[r2SCANh] monoclinic Cd2Sn3ZnO6 (Cm), neutral cadmium monovacancy (4-fold site), 24-atom cell: calculated widest gap in the density of states around E_F = 0.984 eV, calculated gap between the highest occupied and lowest unoccupied levels = 0.984 eV
[DFT-r2SCAN] tetragonal BaScAu (P4/nmm), (100)-oriented surface, 14.5 Å film: density of states within about 0.2 eV of the Fermi energy = 1.350 states/eV per atom